Simulation summary

| Formula | Symmetry | System | Method | Remark | Result |
|---|---|---|---|---|---|
| tetragonal SrTiO3 | I4/mcm | vanadium (V, which isn't a vacancy) on Ti's site, charge -1, spin 1, about C1 symmetry, nucleus: O with 1 Ti at 1.92 Å, 1 V at 1.97 Å and 3 Sr at 2.66 to 2.84 Å, 1.97 Å from the atom with the most spin | r²SCAN on HSE06 geometries | some of the distortion may be the host's own; in a test radical the isotropic part was over 25% off the all-electron value | isotropic hyperfine parameter a for ¹⁷O 2.62 MHz; anisotropic ¹⁷O hyperfine coupling constant b (A∥ = a + 2b) -1.26 MHz |
| monoclinic HfO$_2$ | - | tungsten-hydrogen pair (W$_{Hf}$–H$_{i}$), charge -1, spin 1, about C1 symmetry, nucleus: O with 3 Hf at 2.15 to 2.19 Å and 1 W at 2.28 Å, 2.28 Å from the atom with the most spin | r²SCAN on HSE06 geometries | in a test radical the isotropic part was over 25% off the all-electron value | isotropic hyperfine parameter a for ¹⁷O -11.0 MHz; anisotropic ¹⁷O hyperfine coupling constant b (A∥ = a + 2b) -2.76 MHz |
| A-La$_2$O$_3$ | - | cobalt-on-lanthanum substitution (Co$_{La}$), charge +3, spin 5/2, about Cs symmetry, nucleus: O with 1 Co at 1.79 Å and 3 La at 2.65 to 3.21 Å, 1.79 Å from the atom with the most spin | r²SCAN on HSE06 geometries | a lower, rearranged state exists; in a test radical the isotropic part was over 25% off the all-electron value | isotropic hyperfine parameter a for ¹⁷O -17.2 MHz; anisotropic ¹⁷O hyperfine coupling constant b (A∥ = a + 2b) 2.23 MHz |
| bixbyite Y$_2$O$_3$ | - | calcium-hydrogen pair (Ca$_{Y}$–H$_{i}$), charge -1, spin 1/2, on the Y site with 6 O at a mean 2.28 Å, about C1 symmetry, nucleus: O with 4 Y at 2.26 to 2.31 Å and 1 H at 2.50 Å, 2.5 Å from the atom with the most spin | hybrid DFT (HSE06) | this charge is never the stable one | isotropic hyperfine parameter a for ¹⁷O -15.0 MHz; anisotropic ¹⁷O hyperfine coupling constant b (A∥ = a + 2b) -8.68 MHz; ¹⁷O quadrupolar coupling constant C$_Q$ -0.81 MHz; EFG asymmetry parameter η 0.85; ∫(ρ↑ − ρ↓) dV over the atom's Voronoi cell 0.049 electrons; spin-up minus spin-down s occupation in the atom's PAW sphere 0.002 electrons |
| zinc-blende InP | - | oxygen-sulfur pair (O$_{P}$–S$_{P}$), charge +1, spin 1/2, about Cs symmetry, nucleus: O with 4 In at 2.30 to 2.31 Å, part of the defect, 2.31 Å from the atom with the most spin | r²SCAN on HSE06 geometries | this charge is never the stable one; in a test radical the isotropic part was over 25% off the all-electron value | isotropic hyperfine parameter a for ¹⁷O -306 MHz; anisotropic ¹⁷O hyperfine coupling constant b (A∥ = a + 2b) -1.44 MHz |
| bixbyite In$_2$O$_3$ | Ia$\bar{3}$ | gallium-oxygen pair (Ga$_{In}$–O$_{i}$), charge +1, spin 1/2, on the In site with 6 O at a mean 2.19 Å, about C1 symmetry, nucleus: O with 1 O at 1.32 Å and 2 In at 2.23 Å, 1.32 Å from the atom with the most spin | DD-PBE0 on HSE06 geometries | - | isotropic hyperfine parameter a for ¹⁷O -32.0 MHz; anisotropic ¹⁷O hyperfine coupling constant b (A∥ = a + 2b) -65.5 MHz; ¹⁷O quadrupolar coupling constant C$_Q$ -14.4 MHz; ∫(ρ↑ − ρ↓) dV over the atom's Voronoi cell 0.362 electrons |
| beta-Ga2O3 | C2/m | Li on Ga's site next to a vacancy of O, charge +1, spin 1/2, on the Ga site with 4 O at a mean 1.84 Å and the O site with 3 Ga at a mean 1.91 Å, about C1 symmetry, nucleus: O with 1 Li at 1.87 Å and 2 Ga at 1.89 to 2.03 Å, with the most spin | DD-PBE0 on HSE06 geometries | - | isotropic hyperfine parameter a for ¹⁷O -57.6 MHz; anisotropic ¹⁷O hyperfine coupling constant b (A∥ = a + 2b) -128 MHz; ¹⁷O quadrupolar coupling constant C$_Q$ -12.7 MHz; ∫(ρ↑ − ρ↓) dV over the atom's Voronoi cell 0.835 electrons |
| m-ZrO$_2$ | - | vanadium-on-zirconium substitution, charge -1, spin 1, about C1 symmetry, nucleus: O with 2 Zr at 2.03 to 2.05 Å and 1 V at 2.05 Å, 2.05 Å from the atom with the most spin | DD-PBE0 on HSE06 geometries | - | isotropic hyperfine parameter a for ¹⁷O 0.64 MHz; anisotropic ¹⁷O hyperfine coupling constant b (A∥ = a + 2b) 1.01 MHz; ∫(ρ↑ − ρ↓) dV over the atom's Voronoi cell 0.007 electrons |
| wurtzite ZnO | - | nickel-on-zinc substitution (Ni$_{Zn}$), charge 0, spin 1, about Cs symmetry, nucleus: O with 1 Ni at 1.97 Å and 3 Zn at 1.97 to 1.98 Å, 1.97 Å from the atom with the most spin, mean of 2 alike | r²SCAN on HSE06 geometries | in a test radical the isotropic part was over 25% off the all-electron value | isotropic hyperfine parameter a for ¹⁷O -17.9 MHz; anisotropic ¹⁷O hyperfine coupling constant b (A∥ = a + 2b) -5.49 MHz |
| hafnium zirconium oxide (HfZrO$_4$) | Pc | aluminum-tungsten pair (Al$_{Zr}$–W$_{Hf}$), polar orthorhombic phase, Hf and Zr in alternate (001) planes, charge -1, spin 1, about C1 symmetry, nucleus: O with 1 W at 2.10 Å, 2 Zr at 2.15 to 2.27 Å and 1 Hf at 2.25 Å, 2.1 Å from the atom with the most spin | r²SCAN on HSE06 geometries | in a test radical the isotropic part was over 25% off the all-electron value | isotropic hyperfine parameter a for ¹⁷O -2.40 MHz; anisotropic ¹⁷O hyperfine coupling constant b (A∥ = a + 2b) 1.66 MHz |
| rutile TiO$_2$ | - | iridium-on-titanium substitution (Ir$_{Ti}$), charge +1, spin 1, about D2h symmetry, nucleus: O with 3 Ti at 1.94 to 1.98 Å, 3.56 Å from the atom with the most spin, mean of 4 alike | PBEsol on HSE06 geometries | - | isotropic hyperfine parameter a for ¹⁷O -0.98 MHz; anisotropic ¹⁷O hyperfine coupling constant b (A∥ = a + 2b) -0.43 MHz; ¹⁷O quadrupolar coupling constant C$_Q$ 1.10 MHz; ∫(ρ↑ − ρ↓) dV over the atom's Voronoi cell 0.010 electrons |
| α-quartz SiO$_2$ | - | magnesium-copper pair (Mg$_{Si}$–Cu$_{i}$), charge +2, spin 3/2, about C1 symmetry, nucleus: O with 1 Si at 1.68 Å and 1 Mg at 1.95 Å, with the most spin | r²SCAN on HSE06 geometries | in a test radical the isotropic part was over 25% off the all-electron value | isotropic hyperfine parameter a for ¹⁷O -29.3 MHz; anisotropic ¹⁷O hyperfine coupling constant b (A∥ = a + 2b) -39.4 MHz |
| corundum (Al$_2$O$_3$) | - | fluorine-hafnium pair (F$_{O}$–Hf$_{Al}$), charge -1, spin 1/2, about C1 symmetry, nucleus: O with 4 Al at 1.86 to 1.98 Å, 3.28 Å from the atom with the most spin | r²SCAN on HSE06 geometries | in a test radical the isotropic part was over 25% off the all-electron value | isotropic hyperfine parameter a for ¹⁷O -8.81 MHz; anisotropic ¹⁷O hyperfine coupling constant b (A∥ = a + 2b) -1.64 MHz |
| rutile GeO$_2$ | P4$_2$/mnm | gallium-on-germanium substitution (Ga$_{Ge}$), charge 0, spin 1/2, about Cs symmetry, nucleus: O with 3 Ge at 1.86 to 1.92 Å, 2.66 Å from the atom with the most spin, mean of 2 alike | PBEsol on HSE06 geometries | - | isotropic hyperfine parameter a for ¹⁷O -1.08 MHz; anisotropic ¹⁷O hyperfine coupling constant b (A∥ = a + 2b) -4.68 MHz; ¹⁷O quadrupolar coupling constant C$_Q$ 7.24 MHz; ∫(ρ↑ − ρ↓) dV over the atom's Voronoi cell 0.027 electrons |
| zircon-type HfSiO$_4$ | - | manganese-on-hafnium substitution (Mn$_{Hf}$), charge 0, spin 3/2, about C2v symmetry, nucleus: O with 1 Si at 1.64 Å, 1 Mn at 1.91 Å and 1 Hf at 2.19 Å, 1.91 Å from the atom with the most spin, mean of 2 alike | PBEsol on HSE06 geometries | - | isotropic hyperfine parameter a for ¹⁷O -0.02 MHz; anisotropic ¹⁷O hyperfine coupling constant b (A∥ = a + 2b) 3.17 MHz; ¹⁷O quadrupolar coupling constant C$_Q$ 5.04 MHz; ∫(ρ↑ − ρ↓) dV over the atom's Voronoi cell -0.010 electrons |
| indium gallium zinc oxide (InGaZnO$_4$) | P2/m | rhenium-on-gallium substitution (Re$_{Ga}$), Ga and Zn ordered in rows, charge +1, spin 3/2, about C1 symmetry, nucleus: O with 1 Re at 1.93 Å and 2 Zn at 1.98 to 2.07 Å, 1.93 Å from the atom with the most spin | DD-PBE0 on HSE06 geometries | - | isotropic hyperfine parameter a for ¹⁷O -9.03 MHz; anisotropic ¹⁷O hyperfine coupling constant b (A∥ = a + 2b) 5.33 MHz; ¹⁷O quadrupolar coupling constant C$_Q$ -4.53 MHz; ∫(ρ↑ − ρ↓) dV over the atom's Voronoi cell 0.153 electrons |